Crystal; Space group; Functional; Result
Sr5N2S2; C2/m; r2SCAN meta-GGA; mean distance from Sr to its 3 nearest neighbours 2.724 Å
BaSrBi2O2Se3; Cm; HSE06 hybrid DFT; "mean distance from Sr to its 3 nearest neighbours 2.477 Å; mean distance from Ba to its 3 nearest neighbours 2.613 Å"